conversion of the ring species cyclo[C(CH3)CH(O)CHCHCH]* to cyclo[C(CH3)CH(O)CHCCH]* with release of H* onto Ir(100)
functional: rev-vdW-DF2
remark: this method missed its lab check
reaction barrier measured from the adsorbed reactant: 0.84 eV